{"compound": "ordered NbPd2In0.5Ga0.5", "space_group": "#47", "system": "point defect Li(Pd), 1 in 16", "method": "SOGGA", "N(E) within ~0.4 eV of EF [states/eV per atom]": 0.651}
{"compound": "V2WFe", "space_group": "Fm-3m", "system": "neutral Fe vacancy, 32-atom cell", "method": "HSE06", "N(E) within ~0.4 eV of EF [states/eV per atom]": 0.314}
{"compound": "MgYCu", "space_group": "Pbcm", "method": "SG4", "N(E) within ~0.4 eV of EF [states/eV per atom]": 0.706}
{"compound": "ordered Mg2.5Zn0.5Ag2", "space_group": "#123", "system": "neutral point defect Va(Zn), 40-atom cell", "method": "PBEsol", "N(E) within ~0.4 eV of EF [states/eV per atom]": 0.288}
{"compound": "1T-NbTe2", "space_group": "#164", "method": "rev-vdW-DF2", "N(E) within ~0.4 eV of EF [states/eV per atom]": 0.630}
{"compound": "PtAgBi2O6", "space_group": "R3", "method": "PBEsol", "N(E) within ~0.4 eV of EF [states/eV per atom]": 0.309}
{"compound": "Pt2HfSe4Te2", "space_group": "#1", "method": "LDA", "N(E) within ~0.4 eV of EF [states/eV per atom]": 0.309}
{"compound": "NbVO4", "space_group": "#187", "method": "LDA", "N(E) within ~0.4 eV of EF [states/eV per atom]": 0.588, "electron spin polarization in an energy window around EF [%]": -6.35, "largest atomic spin magnetic moment [μ_B]": 0.433}
{"compound": "NbZrCN", "space_group": "#156", "method": "r2SCAN", "N(E) within ~0.4 eV of EF [states/eV per atom]": 0.203}
{"compound": "GaNi2Si", "space_group": "#123", "system": "point defect Co(Ni), 1 in 16", "method": "HSE06", "N(E) within ~0.4 eV of EF [states/eV per atom]": 0.202}
{"compound": "Ti2HfN", "space_group": "#65", "system": "point defect Si(Ti), 1 in 18", "method": "HSEsol", "N(E) within ~0.4 eV of EF [states/eV per atom]": 0.356}
{"compound": "RuThSi3", "space_group": "#107", "system": "neutral point defect Va(Si) (5-fold site), 25-atom cell", "method": "r2SCAN+SOC", "N(E) within ~0.4 eV of EF [states/eV per atom]": 0.332}
{"compound": "AgLa2Si2", "space_group": "#127", "system": "neutral point defect Ag(Si), 30-atom cell", "method": "r2SCAN", "N(E) within ~0.4 eV of EF [states/eV per atom]": 0.575}
{"compound": "SrMg9Y2", "space_group": "R-3m", "system": "neutral Y vacancy, 48-atom cell", "method": "r2SCAN", "N(E) within ~0.4 eV of EF [states/eV per atom]": 0.733}
{"compound": "Sc6Al2CO", "space_group": "Fm-3m", "system": "Ga substituting for Al, 1 in 8", "method": "SG4", "N(E) within ~0.4 eV of EF [states/eV per atom]": 0.454}
{"compound": "La2Rh3ZnSi4", "space_group": "P-4m2", "system": "neutral Zn-on-Si antisite (site 1 of 3), 40-atom cell", "method": "HISS", "N(E) within ~0.4 eV of EF [states/eV per atom]": 0.482}